DFT results

According to DFT-PBEsol, Sr₂Ge₄Sb₃As (space group Cm, #8) (in the unit cell of Sr₂Sn₄Sb₃As) (remark: doubtful: the gap is so narrow that the bands may be crossed or inverted) has a calculated smallest direct gap of 0.204 eV.